compound  space group  system  theory  ionization potential [eV]
triclinic zinc hexafluoroantimonate  P-1, triclinic  (001)-oriented surface, F termination above F, F and Sb, from the bulk band edges  hybrid DFT (HSE06)  12.42
monoclinic Hg2P3Cl  C2/c, monoclinic  (100)-oriented surface, Hg termination above P, from the bulk band edges  DFT (r2SCAN)  5.59
TiS2  P63/mmc  (0001) surface, ending in S over Ti, from the bulk band edges  r2SCAN+rVV10  6.08
monoclinic Sb2AsS2  C2/m, monoclinic  (10-1)-oriented surface, S termination above Sb, from the bulk band edges  hybrid DFT (HSE06)  5.23
monoclinic Pb3SI3Br  P2_1/m, monoclinic  (10-1)-oriented surface, I (out of PbIBr) termination above PbBr (out of PbIBr) and Pb, from the bulk band edges  r2SCAN+rVV10  6.20
tetragonal ZnYAsO  P4/nmm, tetragonal  (101)-oriented surface, Y termination above ZnO, from the bulk band edges  hybrid DFT (HSE06)  3.29
trigonal GeAsTe3  P-31m, trigonal  (0001)-oriented surface, 3 Te termination above Ge, from the bulk band edges  hybrid DFT (HSE06)  4.92
rhombohedral PtMnF6  R-3, rhombohedral  (10-11)-oriented surface, half a plane of Mn termination above F, from the bulk band edges  r2SCAN+U  7.98
rhombohedral InNaS2  R-3m, rhombohedral  (10-14)-oriented surface, S termination above NaIn, from the bulk band edges  DFT (r2SCAN)  5.71
cubic AlIrTiMg  F-43m, cubic  (100)-oriented surface, half a plane of TiAl termination above MgIr, from the bulk band edges  hybrid DFT (HSE06)  3.93
orthorhombic barium metaniobate  Pbam, orthorhombic  (010)-oriented surface, half a plane of Ba termination above O, from the bulk band edges  hybrid DFT (HSE06)  6.56
orthorhombic ScCuSrTe2S  Cmcm, orthorhombic  (011)-oriented surface, Cu termination above Te, from the bulk band edges  DFT (r2SCAN)  4.97
tetragonal platinous sulfide  P4_2/m, tetragonal  (001)-oriented surface, half a plane of Pt termination above 2 S, from the bulk band edges  DFT (r2SCAN)  5.81
monoclinic HfGe2F8  C2/m, monoclinic  (001)-oriented surface, Ge termination above F, from the bulk band edges  r2SCAN+rVV10  7.34
La3AsO3  C2/m  (100) surface, ending in O over La, from the bulk band edges  hybrid DFT (HSE06)  2.86
Sr2MgTeO6  C2/m  (001) surface, ending in half a plane of Mg over O, from the bulk band edges  DFT (r2SCAN)  4.59